Compound & Symmetry & Functional & Remark & Result \\
\hline
ScTa$_{6}$Ge & Pm, monoclinic & DFT (r2SCAN) & the magnetic order is undecided & largest atom-resolved magnetic moment 0.06 μ_B; saturation magnetization 0.01 T; absolute DOS spin polarization at E$_{F}$ 1 %; energy advantage of parallel spin alignment over the best alternative arrangement 0.0 meV per magnetic atom \\
Cu$_{8}$Cr$_{4}$Ge$_{7}$O$_{24}$ & P-3m1, trigonal & r2SCAN+U & - & largest atom-resolved magnetic moment 2.38 μ_B; saturation magnetization 0.00 T; energy advantage of parallel spin alignment over the best alternative arrangement -50 meV per magnetic atom \\
Co$_{2}$Ni$_{3}$B$_{2}$ & C2/c, monoclinic & DFT (r2SCAN) & the magnetic order is undecided & largest atom-resolved magnetic moment 1.44 μ_B; saturation magnetization 0.58 T; absolute DOS spin polarization at E$_{F}$ 33 %; energy advantage of parallel spin alignment over the best alternative arrangement 1 meV per magnetic atom \\
Ti3Ru2Ir3Si2O20 & Cmm2 & r2SCAN+U & the magnetic order is undecided & largest atom-resolved magnetic moment 0.38 μ_B; saturation magnetization 0.05 T; absolute DOS spin polarization at E$_{F}$ 29 % \\
CeNb$_{2}$Sb$_{4}$ & Cmmm, orthorhombic & r2SCAN+rVV10 & - & largest atom-resolved magnetic moment 1.01 μ_B; saturation magnetization 0.00 T; absolute DOS spin polarization at E$_{F}$ 0.00 %; energy advantage of parallel spin alignment over the best alternative arrangement -7 meV per magnetic atom \\
CaNF & C2/m & DFT (r2SCAN) & - & largest atom-resolved magnetic moment 0.33 μ_B; saturation magnetization 0.00 T \\
NiZrF$_{7}$ & Cc, monoclinic & r2SCAN+U+rVV10 & the magnetic order is undecided & largest atom-resolved magnetic moment 1.85 μ_B; saturation magnetization 0.32 T; energy advantage of parallel spin alignment over the best alternative arrangement 1 meV per magnetic atom \\
Ga2IrO6 & C2 & DFT (r2SCAN) & - & largest atom-resolved magnetic moment 0.99 μ_B; saturation magnetization 0.00 T; energy advantage of parallel spin alignment over the best alternative arrangement -100 meV per magnetic atom \\